First-principles data

At the HSE06 level, La3AlS6 (R3, no. 146) shows a calculated band gap of 3.15 eV.

According to PBEsol, Ge substituting for In in Au2InAl3 (P-4m2) (1 in 4) has a density of states within about 0.4 eV of the Fermi level of 0.287 states/eV per atom.

According to PBEsol, Sc2Ta3C4 (C2/m, no. 12) has an elastic Debye temperature of 546.7 K.

According to HSE06, VCr3 (Cmcm, no. 63) (remark: doubtful: it includes the strain energy of another functional's geometry) has a formation energy of 0.70 eV/atom.

According to TM, Co substituting for Nb in Sr2AlNbO6 (Fm-3m) (1 in 4) has a net spin moment of the cell of 1.998 μB and a largest spin moment on one atom of 1.128 μB.

At the r²SCAN level, the (100) surface of BaTeSe (Imm2) (8.7 Å film) (remark: doubtful) shows a work function of 4.50 eV.

At the r2SCAN+SOC level, a neutral Te-on-Se antisite (site 2 of 2) in Cd4SSe2Te (Pma2) (32-atom cell, from the pure elements) (remark: doubtful: it includes the strain energy of another functional's geometry) shows a formation energy of 0.46 eV.

According to r²SCAN, K2MnI5 (I4mm, no. 107) has a volume of 43.6 Å³/atom.